r²SCAN+rVV10 with HSE06 band edges run on Fm-3m NaF(100) on Fm-3m CaTe(100), fit 2 finished: valence offset (film less substrate) = -5.65 eV, conduction offset (film less substrate) = 1.16 eV
r²SCAN+rVV10 run on SrCN2(01-12) [R-3m] grown on WSe2(0001) [P63/mmc] finished: work of separation = 0.332 J/m², shortest distance across = 3.28 Å, interface dipole = -0.173 eV
r²SCAN+rVV10 run on Ag2SiS3(001) [P21/c] grown on BaZrN2(001) [P4/nmm] finished: work of separation = 0.948 J/m², shortest distance across = 2.05 Å, interface dipole = 1.60 eV
r²SCAN run on Tc2MoHf [Fm-3m] finished: volume = 15.9 Å³ per atom